[optB88-vdW//rev-vdW-DF2] elementary step Mo(NH3)Cl3* → Mo(HCl)(NH2)Cl2* on β-Mo2N(001) with Mo/N termination (remark: the same calculation in rev-vdW-DF2 missed its lab check; the surface itself rearranges; the barrier may be far too high, as the path may not begin at the reactant's lowest pose; only an estimate, as no saddle converged): transition-state energy relative to the adsorbed reactant = 1.64 eV